Calculated properties

gaseous Sn(OMe), name: methoxotin by B2GP-PLYP-D3(BJ)//ωB97X-D3(BJ) (remark: not checked against measurements) -> vertical ionization energy 6.67 eV, adiabatic ionization energy 6.34 eV, EA (vertical) 0.72 eV, adiabatic electron affinity (EA_a) 0.87 eV, E(neutral) − E(anion) at the anion's equilibrium geometry 0.96 eV
gaseous Si(NC4H8), name: (pyrrolidino)silicon by PBE0-D3(BJ)//ωB97X-D3(BJ) (remark: not checked against measurements) -> vertical ionization energy 6.46 eV, adiabatic ionization energy 6.37 eV
gaseous GeH3(NMe2), name: (dimethylamino)germane by r2SCAN-D4//ωB97X-D3(BJ) (remark: not checked against measurements) -> vertical ionization energy 8.09 eV, adiabatic ionization energy 7.50 eV
gaseous Co(SiH3)(CO)2, name: dicarbonyl(silyl)cobalt by PBE0-D3(BJ)//ωB97X-D3(BJ) (remark: not checked against measurements; a ground state's spin is unsure) -> vertical ionization energy 8.24 eV, adiabatic ionisation potential (AIP) for forming the rearranged cation 7.17 eV, EA (vertical) 1.25 eV, adiabatic electron affinity (EA_a) 1.90 eV
gaseous Ta(SiH3)F4, name: tetrafluoro(silyl)tantalum by ωB97M-V//ωB97X-D3(BJ) (remark: not checked against measurements) -> vertical ionization energy 10.69 eV, adiabatic ionisation potential (AIP) for forming the rearranged cation 8.33 eV, EA (vertical) 0.88 eV, adiabatic electron affinity (EA_a) 1.55 eV, E(neutral) − E(anion) at the anion's equilibrium geometry 2.24 eV
gaseous Sb(SiMe3), name: (trimethylsilyl)antimony by r2SCAN-D4//ωB97X-D3(BJ) (remark: not checked against measurements) -> vertical ionization energy 7.98 eV, adiabatic ionisation potential (AIP) for forming the rearranged cation 7.60 eV, EA (vertical) 1.33 eV, adiabatic electron affinity (EA_a) 1.46 eV, E(neutral) − E(anion) at the anion's equilibrium geometry 1.56 eV
gaseous RuCl2(CO)2, name: dicarbonyldichlororuthenium by PBE0-D3(BJ)//ωB97X-D3(BJ) (remark: not checked against measurements) -> vertical ionization energy 9.51 eV, EA (vertical) 2.11 eV, adiabatic electron affinity (EA_a) 3.20 eV, E(neutral) − E(anion) at the anion's equilibrium geometry 4.45 eV
gaseous GaH2(NMe3), name: dihydrido(trimethylamine)gallium by B2GP-PLYP-D3(BJ)//ωB97X-D3(BJ) (remark: not checked against measurements) -> vertical ionization energy 6.27 eV, adiabatic ionization energy 5.23 eV, adiabatic electron affinity (EA_a) 0.40 eV, E(neutral) − E(anion) at the anion's equilibrium geometry 0.94 eV
gaseous SnMeEt, name: ethyl(methyl)tin by PBE0-D3(BJ)//ωB97X-D3(BJ) (remark: not checked against measurements) -> vertical ionization energy 7.72 eV, adiabatic ionization energy 7.38 eV, EA (vertical) 0.73 eV, adiabatic electron affinity (EA_a) 0.82 eV, E(neutral) − E(anion) at the anion's equilibrium geometry 0.85 eV
gaseous SbH2, name: antimony dihydride by B2GP-PLYP-D3(BJ)//ωB97X-D3(BJ) (remark: not checked against measurements) -> vertical ionization energy 8.60 eV, adiabatic ionization energy 8.61 eV, EA (vertical) 1.22 eV, adiabatic electron affinity (EA_a) 1.25 eV, E(neutral) − E(anion) at the anion's equilibrium geometry 1.23 eV
gaseous AlMeCl2, name: dichloro(methyl)aluminium by B2GP-PLYP-D3(BJ)//ωB97X-D3(BJ) -> vertical ionization energy 11.18 eV, adiabatic ionization energy 10.17 eV
gaseous Ta(SH)3, name: tris(sulfanyl)tantalum by PBE0-D3(BJ)//ωB97X-D3(BJ) (remark: not checked against measurements; a ground state's spin is unsure; the neutral has a lower form) -> vertical ionization energy 7.68 eV, adiabatic ionization energy 6.96 eV, EA (vertical) 1.14 eV, EA (adiabatic, to the rearranged anion) 3.35 eV